Computed values

[r2SCAN+rVV10] isolated slab with 8 metal-atom layers built from bulk P21/c HfO₂ in the (-101) orientation, 1-by-2 cell, both faces clean (remark: not checked against measurements): γ_surf (mean of both faces) = 1.85 J m⁻², energy with respect to the bulk monoclinic (P21/c) phase = 500.8 meV per cation, magnitude of the vacuum-level offset between the two faces = 0.00 eV
[one-shot HSE06 on r2SCAN+rVV10 orbitals and geometries] free-standing ZrO₂ slab (parent phase: antipolar orthorhombic Pbca, orientation: (011), cation layers: 12), clean slab, indexed to a 10.1 × 5.3 × 5.1 Å bulk cell (remark: not checked against measurements): γ_surf (mean of both faces) = 1.61 J m⁻², energy with respect to the bulk monoclinic (P21/c) phase = 364.0 meV per cation, ΔE_bulk of the parent phase relative to the m-phase (P21/c) = 54.5 meV per cation